Computed values

Compound & Case & Method & Calculated minimum direct band gap [eV] & lab value \\
\hline
CuPt-type In0.5Ga0.5As (11-20) surface & t_film = 8.3 Å & hybrid DFT (HSE06) & 1.717 & In0.5Ga0.5As (alloy, F-43m): band gap = 0.72 eV (polycrystal, 300 K, direct, n = 5e16 to 2.5e18 cm-3, photoconductivity) \\